First-principles data

* orthorhombic ordered GaP0.5As0.5 (Pmc21): vdW-DF ΔEf -0.38 eV per atom